SnInNi$_{3}$Se$_{2}$ [R$\bar{3}$m, rhombohedral], Sn$_\text{In}^{0}$, 28-atom simulation cell, with respect to the elemental phases by SevenNet-0 (machine-learned potential) -> E$_{form}$ 0.2 eV
Mo$_{3}$WS$_{2}$Te$_{6}$ [Pm, monoclinic], Va$_\text{Te}^{0}$ (site 1 of 6), 24-atom simulation cell, with respect to the elemental phases by r²SCAN+D3(BJ) -> E$_{form}$ 2.8 eV
LaSrTeSe [R3m, rhombohedral], Se$_\text{Te}^{0}$, 28-atom simulation cell, with respect to the elemental phases by DFT-PBEsol -> E$_{form}$ -0.7 eV
Zn$_{5}$Ag$_{5}$Ca$_{2}$ [Pmmm, orthorhombic], Va$_\text{Ca}^{0}$ (next to 6 Ag and 12 Zn), 24-atom simulation cell, with respect to the elemental phases by PET-OMat-S (machine-learned potential) -> E$_{form}$ 2.3 eV
HgNaSe [C2/m, monoclinic], Na$_\text{Hg}^{0}$, 24-atom simulation cell, with respect to the elemental phases by DFT-PBEsol -> E$_{form}$ -0.1 eV
Ga$_{2}$AuRhSr [P4/nmm, tetragonal], Va$_\text{Sr}^{0}$, 30-atom simulation cell, with respect to the elemental phases by DFT-PBEsol -> E$_{form}$ 3.7 eV
Zn$_{5}$MgS$_{3}$Te$_{3}$ [P3m1, trigonal], Va$_\text{S}^{0}$ (site 1 of 3), 36-atom simulation cell, with respect to the elemental phases by DFT-HSE06 (remark: doubtful: it includes the strain energy of another functional's geometry) -> E$_{form}$ 3.7 eV
Sr$_{2}$Cs$_{2}$AsSb [P4mm, tetragonal], Sr$_\text{i}^{0}$, 24-atom simulation cell, with respect to the elemental phases by MACE-MPA-0 (machine-learned potential) -> E$_{form}$ 1.4 eV
CuAlSe2 [P42/m], neutral Al-on-Se antisite, 32-atom cell, from the pure elements by DFT-r2SCAN -> E$_{form}$ 3.5 eV
AlGa$_{4}$N$_{2}$As$_{3}$ [R3m, rhombohedral], Va$_\text{As}^{0}$ (site 2 of 3), 30-atom simulation cell, with respect to the elemental phases by DFT-r2SCAN -> E$_{form}$ 2.1 eV
SnGe$_{7}$Si$_{4}$ [Pm, monoclinic], Si$_\text{Ge}^{0}$ (site 1 of 7), 24-atom simulation cell, with respect to the elemental phases by DFT-PBEsol -> E$_{form}$ 0.1 eV
ScHf2NbO8 [I-4], neutral O vacancy (3-fold site), 24-atom cell, from the pure elements by BEEF-vdW (remark: doubtful: it includes the strain energy of another functional's geometry) -> E$_{form}$ 6.1 eV
Bi$_{2}$CdBa$_{2}$ [Cmc2$_{1}$, orthorhombic], Va$_\text{Ba}^{0}$ (7-fold site), 30-atom simulation cell, with respect to the elemental phases by PET-MAD-S 1.6+D3(BJ) (machine-learned potential) -> E$_{form}$ 3.6 eV
SnSiGe$_{2}$ [Pmm2, orthorhombic], Sn$_\text{Si}^{0}$ (site 3 of 3), 32-atom simulation cell, with respect to the elemental phases by DFT-r2SCAN -> E$_{form}$ -0.1 eV
MnMoV$_{2}$ [P4/mmm, tetragonal], neutral vanadium-on-Mn antisite defect, 32-atom simulation cell, with respect to the elemental phases by DFT-PBEsol -> E$_{form}$ 0.3 eV
In5AlSb6 [P3m1], neutral Sb vacancy (site 2 of 6), 36-atom cell, from the pure elements by MACE-MPA-0 (machine-learned potential) -> E$_{form}$ 1.6 eV
BiGa$_{3}$Pt$_{4}$Sr$_{2}$ [C222, orthorhombic], Bi$_\text{Ga}^{0}$ (5-fold site), 30-atom simulation cell, with respect to the elemental phases by DFT-HSE06 (remark: doubtful: it includes the strain energy of another functional's geometry) -> E$_{form}$ 0.9 eV
CuRhScSi$_{2}$ [I$\bar{4}$m2, tetragonal], Si$_\text{Rh}^{0}$, 25-atom simulation cell, with respect to the elemental phases by DFT-HSE06 (remark: doubtful: it includes the strain energy of another functional's geometry) -> E$_{form}$ 2.1 eV
Ni$_{2}$CoRb$_{2}$S$_{4}$ [Fmmm, orthorhombic], Co$_\text{Ni}^{0}$, 36-atom simulation cell, with respect to the elemental phases by DFT-r2SCAN -> E$_{form}$ 0.2 eV
Cu$_{2}$Au$_{10}$Ca [P$\bar{1}$, triclinic], Va$_\text{Cu}^{0}$, 26-atom simulation cell, with respect to the elemental phases by DFT-r2SCAN -> E$_{form}$ 0.7 eV
AlB$_{3}$N$_{3}$As [Pm, monoclinic], Va$_\text{N}^{0}$ (site 2 of 3), 32-atom simulation cell, with respect to the elemental phases by DFT (LDA) -> E$_{form}$ 4.3 eV
Cu$_{9}$YCa$_{2}$ [C2/m, monoclinic], Va$_\text{Ca}^{0}$, 36-atom simulation cell, with respect to the elemental phases by DFT-r2SCAN -> E$_{form}$ 0.8 eV
SnRu$_{2}$Zr [Fm$\bar{3}$m, cubic], Va$_\text{Sn}^{0}$, 32-atom simulation cell, with respect to the elemental phases by DFT-r2SCAN -> E$_{form}$ 5.5 eV
Ga$_{6}$PAs$_{2}$Sb$_{3}$ [P3m1, trigonal], Sb$_\text{As}^{0}$ (site 1 of 2), 36-atom simulation cell, with respect to the elemental phases by OFR2 (remark: doubtful: it includes the strain energy of another functional's geometry) -> E$_{form}$ 0.3 eV